Compound	Space group	Case	Theory	Cell volume per atom [Å^3/atom]
V2Co3Ni	Cmmm	at 5 GPa	WC	11
BaAgSiGe2	I4mm	-	PBEsol	21
rhombohedral Ba$_2$La$_4$SO$_7$	R3m, #160	+1.5% (0001) biaxial strain	HSE06	22
rhombohedral Pd$_3$Sn$_2$S$_2$	R$\bar{3}$m, #166	-	SG4	19
trigonal Mg$_3$Cd$_2$ZnTe$_6$	P3m1, #156	-	PET-OMat-S+D3(BJ) (machine-learned potential)	33
rhombohedral GdGa$_3$O$_6$	R3, #146	-1.2% [0001] uniaxial strain	r2SCAN	11
rhombohedral ordered Mg$_{0.75}$Zn$_{0.25}$O	R$\bar{3}$m, #166	-0.8% [1$\bar{1}$00] uniaxial strain	rigid-ion Morse (force field)	9
Au3VSe4	P-43m	+1.5% biaxial strain in the (110) plane	r2SCAN+rVV10	27